Simulation summary

compound; symmetry; system; theory; remark; result
F16Rb6S2Zr3; P1; intermediate pair; HSE06 hybrid DFT; doubtful: it includes the strain energy of another functional's geometry; pair association energy (negative favors association) -3.085 eV
MoNbW6; Cmmm; -; r2SCAN meta-GGA; -; "lattice parameter along the a axis 6.354 Å; length of lattice vector b 9.002 Å; cell length c 4.499 Å"
Ga2Pt4Sr; P4_2/mnm; (001)-oriented surface, 8.0 Å thick film; MACE-MPA-0 (machine-learned potential); -; γ_surf 1.29 J/m^2
As7Ga5In3N; P1; -; PET-OMat-S (machine-learned potential); -; "isotropic shear modulus μ (Hill approximation) 28.15 GPa; modulus of elasticity (Hill average) 72.08 GPa; frequency of the highest optical mode at Γ in the computed cell 407.1 1/cm; energy of mixing ΔE_mix (reference states: Ga8NAs7 and In8NAs7, both in space group R3) 33.51 meV per atom; Poisson's ratio ν_H in the Hill approximation 0.280; H_V (empirical estimate) 4.250 GPa"
C-type Lu2O7Si2; -; -; DFT (PBEsol); -; B_0 154 GPa
Cu2Ge4VZr; P4mm; Al substitutional on Ge (next to 4 Cu and 4 V), on 1 of 16 sublattice sites; r2SCAN meta-GGA; -; density of states N(E) averaged over approximately E_F ± 0.4 eV 0.328 states/eV per atom
Co4FePt; -; thin film exposing the (10-10) face, approximately 10 Å thick, with Mn on the outermost Co sites; r2SCAN meta-GGA; -; magnetic moment per atom 2.29 μB/atom
C4TaV2W; P2/m; Mo substitutional on W, on 1 of 4 sublattice sites; OFR2; doubtful: it includes the strain energy of another functional's geometry; energy of substitution -0.25 eV
Ca2I6Mn; R-3; 2D sheet, 1-layer slab; BEEF-vdW; -; E_vac − E_VBM 6.33 eV
cubic Laves phase Cr2Ta; -; Mo substitutional on Ta, 25% Mo substitution; OFR2; -; density of states N(E) averaged over approximately E_F ± 0.4 eV 1.137 states/eV per atom
LaMgRhSi2; I-4m2; -; DFT (PBEsol); without LO-TO splitting; highest-frequency Γ mode without LO–TO splitting 378 1/cm
Mo2SeTe3; P2/m; sheet, 1 layer; rVV10; -; cleavage energy 0.46 J/m^2